Calculated properties

| formula | space group | case | method | result |
|---|---|---|---|---|
| ordered W0.5Mo0.5Te2 | - | 2D form | GGA-PBE | work function φ 4.49 eV |
| ZrSnSe4 | - | sheet, +3% biaxial strain in its plane | GGA-PBE | work function φ 6.09 eV |
| AlMg | #166 | under uniaxial strain of +0.5% in the [1-100] direction | GGA-PBEsol | cell volume per atom 19.2 Å^3/atom |
| Ta2Si3C5 | #119 | +1.6% isotropic strain within the (001) plane | PET-OMAD-S (machine-learned potential) | total energy per atom referenced to zero strain 5.640 meV per atom; mean biaxial stress (tension positive) 4.659 GPa |